When HgTe6 (#5) is calculated with AMSET without the carriers' screening of phonons (r2SCAN's bands fitted to HSE06's, with spin-orbit coupling), the Seebeck coefficient with 10¹⁹ electrons per cm³ at 300 K by AMSET is -288 μV/K, the rate at which polar phonons scatter electrons in the pure crystal at 300 K is 30.6 per ps, the share of polar phonons in the pure crystal's scattering of electrons at 300 K is 79 % and the conductivity with 10¹⁹ electrons per cm³ at 300 K by AMSET is 86 S/cm.